Computed values

SnPbCs2Br2Cl4 in I4/mmm by r2SCAN meta-GGA (remark: doubtful: the cell and its end members may not have kept one structure) -> mixing energy relative to Cs2PbSnBr6 and Cs2PbSnCl6 in the Fm-3m structure 2.168 meV per atom